DFT results

Compound & Symmetry & Theory & Energy of the next band above the CBM at the same k-point, relative to the CBM [eV] & Minimum splitting between the top two valence bands near the VBM [eV] & mh* along the lightest direction [m_e] & Maximum eigenvalue of the hole effective-mass tensor [m_e] & abs(Ev↑ − Ev↓) [eV] & Vertical energy spacing from the valence band edge to the next band below [eV] \\
\hline
Mo1 O12 Sm6 & R-3, #148 & r²SCAN+rVV10 & 0.17 & 0.00 & 2.58 & 8.69 & 0.00 & 0.20 \\